Computed values

Compound & Method & 200 °C forward rate constant, log10(k/s⁻¹) & 300 °C forward rate constant, log10(k/s⁻¹) & 400 °C forward rate constant, log10(k/s⁻¹) & log10 of the reverse rate coefficient in s⁻¹ per surface site at 300 °C, for unit coverages of the reacting species \\
\hline
*OSiO → *SiO + *O over Mo(321) & harmonic transition-state theory on RPBE//rev-vdW-DF2 & 8.7 & 9.5 & 10.0 & 2.0 \\
the reaction CCO* → C2* + O* on Ru(0001) & harmonic transition-state theory on RPBE//rev-vdW-DF2 & -12.1 & -7.9 & -5.0 & -4.5 \\